We ran r2SCAN+rVV10 on the reaction Si-H + HCl → Si-Cl + H2 of one molecule with one Si-H bond in non-crystalline SiCN hydrogenated to 39 at.% H (cell formula Si36N22C28H54) (at one 1.5 Å bond picked for a low product, with the attacked Si bonded to 1 H, 1 N and 2 C, and the leaving H to 1 Si, in the product) (remark: the glass is a bond-switching model) and found that its distance between the attacked Si and the Cl of the molecule is 2.10 Å.